formula; case; functional; remark; quadrupole coupling eQVzz/h of ²⁷Al [MHz]; field-gradient asymmetry η
aluminium nitride; Au on the Al site, charge +2, spin 1, about C3v symmetry, nucleus: Al with 4 N at 1.86 to 1.92 Å, 1.92 Å from the atom with the most spin, mean of 3 alike; HSE06; the sign means little, as η is near 1; 7.24; 0.93